With DFT (PBEsol), we obtain for the (100) surface of Bi2O2Se [C2/c] (4.1 Å film) a surface energy of 0.25 J/m².
With vdW-DF-cx, we obtain for ordered In0.8Ga0.2Te [Immm] (remark: doubtful: it includes the strain energy of another functional's geometry) a formation energy of -0.31 eV per atom.
With rMS-RPBEl, we obtain for a neutral Se vacancy (VSe) (site 4 of 8) in Nb2WMoSe8 (niobium tungsten molybdenum selenide) [P3m1] (36-atom cell, chemical potentials of the pure elements) (remark: doubtful: it includes the strain energy of another functional's geometry) a formation energy of 3.20 eV.
With BEEF-vdW, we obtain for a (11-20) slab of Mg2Cd2Se3Te [R3m] (thickness t = 10.8 Å) (remark: doubtful: it includes the strain energy of another functional's geometry) a surface energy of 0.35 J/m².
Calculations on Pb substituting for In (PbIn) in Mg3In intermetallic [P6_3/mmc] (on 1 of 12 sublattice sites) with DFT (PBEsol) (remark: doubtful) yield a substitution energy of 0.10 eV.
Calculations on In substituting for Sn (InSn) (6-fold site) in Sn4SbP2 [R-3m] (on 1 of 16 sublattice sites) with rev-vdW-DF2 (remark: doubtful) yield a density of states within about 0.4 eV of the Fermi level of 0.380 states/eV per atom.
Calculations on YScCO [C2/m] with DFT (PBEsol) (remark: doubtful: the gap is so narrow that the bands may be inverted) yield a hole mass (harmonic mean over directions) of 0.351 m_e.
With r2SCAN meta-GGA, we obtain for a neutral In vacancy (next to 4 P) in In5N2P2Sb [I-4m2] (30-atom cell) a density of states within about 0.4 eV of the Fermi level of 0.256 states/eV per atom.
Calculations on P substituting for Te (P_Te) (next to 2 V and 1 Zr) in a sheet of ZrV2Te6 (zirconium vanadium telluride) (on 1 of 18 sublattice sites) with DFT (PBEsol) yield a density of states within about 0.4 eV of the Fermi level of 0.662 states/eV per atom and a largest spin moment on one atom of 1.110 μB.
With r2SCAN-L, we obtain for CrRuIr6 intermetallic [P4/mmm] a density of states within about 0.4 eV of the Fermi level of 0.942 states/eV per atom, a spin polarisation near the Fermi level of 6.56 % and a largest spin moment on one atom of 2.097 μB.
Calculations on Br substituting for O (6-fold site) in SrCu2O3 [Pmmn] (1 in 24) with HSE06 hybrid DFT yield a density of states within about 0.4 eV of the Fermi level of 0.244 states/eV per atom.
With r2SCAN+rVV10, we obtain for a neutral N vacancy (VN) (site 4 of 4) in Sc5Ga2N7 (scandium gallium nitride) [C2/m] (42-atom cell, chemical potentials of the pure elements) a formation energy of 3.36 eV.
With vdW-DF2, we obtain for Ag substituting for Hg (AgHg) (site 3 of 5) in Hg5ZnTe6 (mercury zinc telluride) [P3m1] (on 1 of 15 sublattice sites) a calculated gap between filled and empty levels of 0.000 eV.
Calculations on the (11-20) surface of RhPt2Zn [R-3m] (9.6 Å film) with HSE06 hybrid DFT yield a density of states within about 0.2 eV of the Fermi level of 0.442 states/eV per atom, a spin polarisation near the Fermi level of -25.73 % and a largest spin moment on one atom of 1.501 μB.
With HSE06 hybrid DFT, we obtain for a (101) film of Nb5Al3 (about 11 Å thick, with Hf for the outermost Nb) a calculated band gap of 0.00 eV.
Calculations on Ti3Rh6Sn2Ge [Immm] with r2SCAN meta-GGA yield a bulk modulus of 204 GPa.
Calculations on TaW3SSe7 [Cm] with rVV10 yield a density of states within about 0.4 eV of the Fermi level of 0.303 states/eV per atom.
With PBEsol+DMFT, we obtain for MgLaPd2Ge2 (magnesium lanthanum palladium germanide) [P-3m1] a largest lasting moment of a d shell in the paramagnet of 0.019 μB, a largest instantaneous moment of a d shell of 0.697 μB and a mass enhancement of the quasiparticles of 1.008.
With r2SCAN meta-GGA, we obtain for a neutral Au-on-Ni antisite in AuNiBi2 [P-3m1] (36-atom cell) (remark: doubtful) a density of states within about 0.4 eV of the Fermi level of 0.449 states/eV per atom.
Calculations on Zr5TiC6 (zirconium titanium carbide) [C2/m] with DFT (PBEsol) yield a volume of 12.3 Å³ per atom.
Calculations on Y substituting for La (YLa) in LaRh2P2 (lanthanum rhodium phosphide) [Cmme] (on 1 of 6 sublattice sites) with optB88-vdW (remark: doubtful: it includes the strain energy of another functional's geometry) yield a substitution energy of 0.23 eV.
Calculations on the (001) surface of YbNi4As2 [P42/mnm] (7.4 Å film) with HSE06 hybrid DFT yield a density of states within about 0.2 eV of the Fermi level of 0.542 states/eV per atom.
Calculations on the (100) surface of PtPd3 [I4/mmm] (5.8 Å film) with DFT (PBEsol) yield a surface energy of 2.02 J/m².
Calculations on Gd substituting for Nb (GdNb) in NbIr intermetallic [P4/mmm] (on 1 of 16 sublattice sites) with DFT (PBEsol) yield a substitution energy of 0.95 eV.